Formula; Symmetry; Case; Functional; Result
ordered GeSiI0.5Br0.5; P3m1; temperature: 300, bands: hse06, carriers: electrons, doping: 19; phonons at Γ and the response to a field (r2SCAN+rVV10); "DC dielectric constant specified in the AMSET settings 8.5; effective POP energy 13 meV"
double perovskite Sr2MgTeO6; I4/m; -; PBE0; formation energy per atom -2.38 eV atom⁻¹